Boltzmann equation in r2SCAN+rVV10 run on RuSiSe [No. 31], temperature: 300, grain: 20 finished: direction-averaged lattice contribution to the thermal conductivity at 300 K from Boltzmann transport theory at the r2SCAN level = 26.10 W/mK, lowest principal lattice thermal conductivity at 300 K from the phonon Boltzmann equation with r2SCAN force constants = 23.98 W/mK, r2SCAN Boltzmann-transport lattice thermal conductivity anisotropy (highest/lowest direction) at 300 K = 1.16, average phonon linewidth-to-frequency ratio at 300 K from the Boltzmann transport equation with r2SCAN = 0.46 %, coherence fraction κ_C/(κ_P + κ_C) at 300 K from r2SCAN BTE calculations = 0.36 %, r²SCAN+rVV10 κ_l,avg at T = 300 K and grain size d = 20 nm = 7.51 W/mK
GGA-PBEsol run on Nb₂AlSiAs₂ [No. 115] finished: V/N = 16.4 A^3/atom
r²SCAN run on Na4AgPO4 [P21/c] finished: theoretical VBM–CBM gap = 0.00 eV
r2SCAN, from the optical spectrum run on Sr₃LaO₄ [No. 129] finished: ω_p,intra = 2.29 eV
r2SCAN+rVV10 run on Zn₄Te₃Se [No. 215] finished: compression modulus = 55 GPa
a learned potential, on a structure that the potential relaxed and DFT didn't run on Sc₃AlF [No. 221] finished: volume after relaxation with a machine-learning interatomic potential instead of DFT = 17.48 A^3/atom, formation energy from a machine-learning potential on its own relaxed structure without DFT relaxation = -1.024 eV per atom, ML-potential decomposition energy (negative if stable, structure relaxed by the potential and not by DFT) = 336 meV/atom
r²SCAN run on NaCa₂ScO₄ [No. 65] finished: theoretical minimum direct band gap = 4.37 eV
r2SCAN+rVV10 run on Nd₂BiO₂ [No. 139] (remark: 4f moments left out) finished: magnetic moment per atom = 0.00 μB/atom
r2SCAN+rVV10 run on Au2Zn3 [Fdd2] finished: V/N = 15.1 A^3/atom
r2SCAN+rVV10 run on Ge₃SiS₈ [No. 111] finished: enthalpy of formation = -0.46 eV per atom
a fit to the RPA's screening (on r2SCAN's bands) run on ZrTiNb₂O₆N₂ [No. 2] finished: inverse screening length = 1.45 Å⁻¹
r²SCAN run on GdTaON₂ [No. 33] finished: shear modulus of elasticity = 114 GPa, E = 290 GPa
r2SCAN with independent particles and HSE06's gap, at long wavelengths run on Tl₄CdNb₂O₈ [No. 5] finished: zero-frequency birefringence at the independent-particle level = 0.124, zero-frequency IPA refractive index n(0) = 2.07
r²SCAN run on CaAg2 [Imma] finished: photon-energy span of the hyperbolic band = 0.00 eV, C* value in CIELAB colour space = 3, lightness L* = 90, color coordinate a* = -1, CIELAB yellow-blue coordinate b* = 2, lowest principal plasma energy = 4.80 eV
an independent-particle absorption spectrum (r2SCAN, shifted to HSE06's gap) run on Pb3ZnO4 [P213] finished: theoretical offset of the absorption edge above E_g = 0.00 eV, birefringence (λ = 589 nm) = 0.000, optical constant n at 589 nm = 2.27
Boltzmann equation in r2SCAN+rVV10 run on VS₃ [No. 11] finished: coherence fraction κ_C/(κ_P + κ_C) at 300 K from r2SCAN BTE calculations = 1.80 %, average phonon linewidth-to-frequency ratio at 300 K from the Boltzmann transport equation with r2SCAN = 2.03 %
r²SCAN run on Hf₄Sb₃Te₅ [No. 25] finished: enthalpy of formation = -0.75 eV per atom
r2SCAN+rVV10 run on InGaN2 [I-42d] finished: magnetic moment per atom = 0.00 μB/atom
r²SCAN run on Sc₃MgC(211) surface [No. 221] finished: surface energy γ = 1.62 J/m2
G0W0@r2SCAN run on MgZnAl2Sb2Te2 [Pmn21] finished: theoretical minimum direct gap minus fundamental gap from G0W0, excluding exciton binding = 0.00 eV
a symmetry test for piezoelectricity run on Be₂GaO₂(BO₃) [No. 74] finished: maximum piezoelectric energy-harvesting FOM (e31,f)²/(ε_0ε_r) = 0.0 GPa, hydrostatic piezoelectric strain constant = 0.0 pC/N, maximum shear-mode piezoelectric charge coefficient = 0.0 pC/N, maximum thickness-shear electromechanical coupling coefficient k² = 0.0 %
r²SCAN run on alpha-MoSi2 [I4/mmm] (remark: without scattering by electrons; metallic, and in good metals electrons carry most of the heat; the lattice part leaves out scattering by electrons, so may be too high) finished: electronic heat conductivity λ_e at 300 K by the Wiedemann–Franz–Lorenz law = 50.00 W/mK, lattice thermal conductivity along the a axis at 300 K from the Boltzmann transport equation with r2SCAN = 36.24 W/mK, κ_ph(300 K) parallel to b from the Peierls–Boltzmann equation at the r²SCAN level = 36.24 W/mK, c-axis phonon thermal conductivity κ_ph at T = 300 K (Boltzmann transport equation, r²SCAN meta-GGA) = 46.34 W/mK, direction-averaged phonon thermal conductivity of the isotopically pure crystal at 300 K from the Boltzmann transport equation with r2SCAN = 53.83 W/mK, lattice thermal conductivity along the most conductive direction at 300 K (BTE, r2SCAN) = 46.34 W/mK; vs observed: thermal conductivity = 58.9 W/(m K) (C11b), thermal conductivity = 49 W/(m K) (tetragonal)
r²SCAN run on Ca₃YO₄(021) surface [No. 65] finished: surface energy γ = 0.68 J/m2
HSE06+D3 run on PbBi₂Se₄ [No. 166] finished: theoretical minimum direct band gap = 0.70 eV, mass per unit volume = 8.12 g/cc, formation energy with respect to competing phases = 1 meV/atom; vs observed: band gap = 0.32 eV
HSE run on BaSr3Hf4Ge4O20 [P2] finished: theoretical band gap in the presence of spin-orbit coupling = 5.43 eV
GGA-PBEsol run on Li₂PtAl₃O₆ [No. 166] finished: enthalpy of formation = -2.53 eV per atom
r²SCAN run on Pd₁₉Pt₂Au₆O₃₀ [No. 65] finished: theoretical VBM–CBM gap = 0.00 eV
r2SCAN, for the best-conducting or the mean polarisation run on Ca₃Sc₂S₅ [No. 12] finished: lowest plasmon excitation energy (polarization-averaged or polarized along the best-conducting direction) = 1.78 eV
Boltzmann equation in r2SCAN run on CuAl₃Sb₂Te₂ [No. 115], temperature: 300 finished: r²SCAN-calculated mean κ_ph at 300 K = 14.9 W/mK, lowest principal lattice thermal conductivity at 300 K from the phonon Boltzmann equation with r2SCAN force constants = 10.54 W/mK, r2SCAN Boltzmann-transport lattice thermal conductivity anisotropy (highest/lowest direction) at 300 K = 1.62, average phonon linewidth-to-frequency ratio at 300 K from the Boltzmann transport equation with r2SCAN = 0.76 %, coherence fraction κ_C/(κ_P + κ_C) at 300 K from r2SCAN BTE calculations = 0.41 %
r²SCAN run on ZnGaGeN3 [P21] finished: V/N = 11.3 A^3/atom
r2SCAN+rVV10 run on Te₃Se [No. 5] finished: compression modulus = 23 GPa
the tool for HSE06 with many-body dispersion run on Nb3As2Te2 [P-3m1], scheme: MBD-FI, parts: layers finished: HSE06 interlayer binding energy without van der Waals correction = -2.2 meV/Å²